We ran r2SCAN+rVV10 on tetragonal P42/nmc ZrO₂ with Si substituting 6.25% of the cations (-3% biaxial strain relative to the polar phase's (001) plane, lowest-energy orientation for this phase, one Zr₃₀Si₂O₆₄ SQS cell) (remark: the tetragonal cell is distorted, and is tetragonal only on average) and found that its mean Bader charge of Si is 3.31 e, its mean Bader charge of Zr is 2.69 e and its mean Bader charge of O is -1.36 e.